Calculated properties

With r2SCAN, we obtain for La on Hf's site next to Ti on Hf's site in HfZrO4 (Pc) (an ordered alloy) an Eb (energy cost of separating the pair) for La(Hf)[0] + Ti(Hf)[0] -> (La(Hf)-Ti(Hf))[0] of 0.30 eV, an Eb (energy cost of separating the pair) for La(Hf)[−] + Ti(Hf)[0] -> (La(Hf)-Ti(Hf))[−] of 0.24 eV, an Eb (energy cost of separating the pair) for La(Hf)[−] + Ti(Hf)[−] -> (La(Hf)-Ti(Hf))[2−] of -0.03 eV and an Eb (energy cost of separating the pair) for La(Hf)[−] + Ti(Hf)[2−] -> (La(Hf)-Ti(Hf))[3−] of -0.14 eV.

With r2SCAN, we obtain for Y in dilute solid solution in fct FePt (remark: it replaces Fe) an E_sol at the solubility limit of 1.59 eV and a ΔV of 12.8 Å³ per solute atom.

With r2SCAN, we obtain for a (101)-oriented surface of tetragonal SmZn₂Al₂ (I4/mmm, tetragonal) (terminated by Zn over Al) an E_vac − EF of 4.45 eV.

With r2SCAN with HSE06 band edges, we obtain for O-site F in cubic Mg₂SiO₄ (Fd3̄m, cubic) an unpaired-electron count n_unp at a net charge of +1 of 0.00, an unpaired-electron count n_unp at a net charge of 0 of 1 and an unpaired-electron count n_unp at a net charge of -1 of 0.00.

Calculations on a neutral Si vacancy in tetragonal La₂RuRh₃Si₄ (P4̄m2, tetragonal) (site 2g at 0 0.5 0.62, Si-rich) with r2SCAN yield a formation energy before relaxation of 3.24 eV and a variation of the total magnetic moment of 0.0 μB.

With r2SCAN+rVV10, we obtain for a (001)-oriented surface of monoclinic C₅H₉Cl₅MoNO₂ (P2₁, monoclinic) (terminated by Cl (out of HCl) over H (out of HCl) and C) an isotropic part of the surface stress tensor (positive for tension) of 0.0 N/m.

With r2SCAN with HSE06 band edges, we obtain for Ca-site Li in monoclinic Ca₅Si₂N₆ (C2/m, monoclinic) (site 4h at 0 0.24 0.5, in the growth that favours it most) (remark: further charges may be stable) an E_form (EF at midgap) of 0.26 eV.

With r2SCAN with HSE06 band edges, we obtain for an O vacancy in andalusite-type Al₂GeO₅ (site 4g at 0.07 0.14 0, in the growth that favours it most) (remark: further charges may be stable; The perfect crystal gains by a distortion that a defect or a carrier set off in another calculation, so it is probably unstable at 0 K, and these numbers are for the undistorted form) an E_form (EF at midgap) of 1.02 eV.